Simulation summary

According to GGA-PBEsol, ZnSiN₂ [P3m1] has an average electron effective mass of 0.23 m_e.
At the GGA-PBE level, an ultrathin sheet of VSSe shows a magnetic moment of 0.33 Bohr magnetons per atom.
According to GGA-PBE, Hf₃V₂Sn₃ [P6₃/mcm] has a calculated gap between occupied and unoccupied bands at the sampled k-points (may overestimate the band gap, reported as 0 below 0.1 eV) of 0.00 eV.
At the GFN1-xTB (tight binding) level, W₃MoS₃Se₅ [P3m1] (-2.4% biaxial strain in the (0001) plane) (remark: doubtful) shows a hole effective mass (harmonic mean over directions) of 2.143 m_e.
According to PET-MAD-S 1.6 (machine-learned potential), KYAl2Sb2 [Pmm2] (at 3 GPa) has a mean atomic volume of 26.9 Å^3/atom.
At the HSE06@PBE level, BaCaZr₂O₆ [I4̄2m] (on the lattice of BaSrZr2O6) shows a calculated band gap of 5.49 eV.
At the RPBE level, a sheet of BAs shows an EA of 3.97 eV.
At the r2SCAN meta-GGA level, Sn₂SiGeS₈ [Pmmm] shows a mean atomic volume of 21.3 Å^3/atom.
At the GGA-PBE level, Ga₅As₂Sb₃ [R3m] (-3% uniaxial strain along [0001]) shows an avg. transverse strain ε_T of 0.633 %.
As measured, MgWO4 (P2/c) has a formation enthalpy of -1516 kJ/mol, or -2.619 eV/atom (298 K). According to DFT-LDA, MgWO₄ [I4₁/amd] (remark: doubtful: it includes the strain energy of another functional's geometry) has an E_form of -2.64 eV atom⁻¹.
At the HSE06@PBE level, SnGeO₂ [P4/nmm] shows a calculated band gap of 1.54 eV.
According to r2SCAN meta-GGA, Ta₂NbN₃ [Imm2] (+1.2% biaxial strain in the (001) plane) has a mean density of states in a window of roughly ±0.4 eV centred on E_F of 0.112 states/eV per atom, a ΔE vs. the undeformed cell of 6.166 meV per atom and an average in-plane normal stress (+ tensile, − compressive) of 7.298 GPa.